DFT results

compound; symmetry; system; theory; remark; result
Y2CH2; P-3m1; (11-20) surface, 5.4 Å film; PBEsol; doubtful; work function 2.65 eV
CaSrN; P2/m; (110) surface, 9.5 Å film; AM05; -; density of states within about 0.2 eV of the Fermi level 0.286 states/eV per atom
Mg2AsCl; R3m; (11-20) surface, 4.4 Å film; HSE06; -; ionization potential 5.80 eV
zinc silicon nitride; P3m1; (11-20) surface, 6.1 Å film; revPBE+D3(BJ); doubtful: it includes the strain energy of another functional's geometry; surface energy 1.60 J/m²